{"formula": "CuLiSe4Tl2", "sg": "I-4", "case": "(110) surface plane", "xc": "r2SCAN meta-GGA", "surface energy [J/m2]": 0.35}
{"formula": "Heusler Pd2SnTi", "sg": "Fm-3m", "case": "(211) surface plane", "xc": "r2SCAN meta-GGA", "surface energy [J/m2]": 1.45}
{"formula": "S2Zr5", "sg": "C2/c", "case": "(100) surface plane", "xc": "r²SCAN+rVV10", "surface energy [J/m2]": 1.74}
{"formula": "GeSc5Te4", "sg": "C2/m", "case": "(101) surface plane", "xc": "r2SCAN meta-GGA", "surface energy [J/m2]": 0.57}